melt-quenched amorphous InGaZnO$_{4}$ (quench rate 3 K/ps), Zn atom (bonded to 4 O at 1.90 to 2.06 Å), sample 1, generated by quenching, no defect introduced | r2SCAN (remark: such values missed their lab check; a learned potential made the glass) | nuclear quadrupole coupling constant C_Q of ⁶⁷Zn: -24.0 MHz | asymmetry parameter of the nuclear quadrupole interaction: 0.18